Simulation summary

calcium metagermanate garnet, aluminum substitutional on germanium (Al_Ge), site 8d at 0 0 0.5, in the growth that favours it most by r²SCAN with HSE06 band edges (remark: further charges may be stable) -> formation energy with Fermi level in mid gap 0.52 eV
inverse spinel zinc orthostannate (space group No. 74), chlorine substitutional on oxygen (Cl_O), site 8h at 0 0.02 0.23, in the growth that favours it most by r²SCAN with HSE06 band edges -> formation energy with Fermi level in mid gap 0.15 eV
wurtzite InN (space group P63mc), S on N's site, in equilibrium with the phases into which the crystal would decompose by r²SCAN with HSE06 band edges (remark: further charges may be stable; Its formation energy is below zero at every Fermi level, so either the crystal takes up this defect in bulk, or a competing phase that would limit it isn't listed) -> formation energy with Fermi level in mid gap -0.64 eV
ringwoodite (magnesium orthosilicate), chlorine substitutional on oxygen (Cl_O), in the growth that favours it most by r²SCAN with HSE06 band edges -> formation energy with Fermi level in mid gap 2.53 eV
yttrium orthoaluminate (YAlO3) (space group No. 62), europium substitutional on yttrium (Eu_Y), in the growth that favours it most by r²SCAN with HSE06 band edges -> formation energy with Fermi level in mid gap 0.12 eV
monoclinic zirconium dioxide (space group No. 14), hafnium substitutional on zirconium (Hf_Zr), in the growth that favours it most by r²SCAN with HSE06 band edges (remark: further charges may be stable) -> formation energy with Fermi level in mid gap 0.01 eV
Ba1 O3 Sr2 (space group No. 71), lanthanum substitutional on barium (La_Ba), in the growth that favours it most by r²SCAN with HSE06 band edges (remark: further charges may be stable) -> formation energy with Fermi level in mid gap -1.42 eV
magnesium nitride (Mg3N2) (space group No. 206), vanadium substitutional on magnesium, in the growth that favours it most by r²SCAN with HSE06 band edges (remark: further charges may be stable) -> formation energy with Fermi level in mid gap -0.44 eV